First-principles data

Ru2CoNiGe4 (010) surface (Cm, #8), 5.6 Å thin film; DFT-r2SCAN; surface energy 1.65 J m⁻²
Ag3Zn4Al4 (100) surface (P-1, #2), 4.7 Å thin film; DFT-r2SCAN; surface energy 0.96 J m⁻²
Pt4Pd4Zn (110) surface (I4/mmm, #139), 17.4 Å thin film; PET-OMAD-S (machine-learned potential); surface energy 1.82 J m⁻²
K2TlPO4 (100) surface (Imm2, #44), 8.5 Å thin film; DFT-r2SCAN; surface energy 0.51 J m⁻²